{"formula": "BaTiO3", "sg": "Amm2", "xc": "DFT-PBE", "total-energy difference E − E_P4mm [meV per atom]": -2.45}